Calculations on the reaction O-SiH2(SiH3)* + NH3 → O-SiH2(NH2)* + SiH4 (co-reactant's ligand exchange; following O-H* + Si3H8 → O-SiH2(SiH3)* + SiH4; the grafted Si is bonded to one O of the surface) on α-cristobalite SiO2(101) with 4.9 single silanols per nm² (1.63 nm² cell) with r2SCAN+rVV10 (remark: this method missed its lab check on barriers; a higher saddle may lie on the way) yield a forward barrier from the adsorbed state of 1.64 eV, an E(TS) − E(separated reactants) of 0.85 eV and a reverse activation barrier Ea,r with respect to the adsorbed products of 1.71 eV.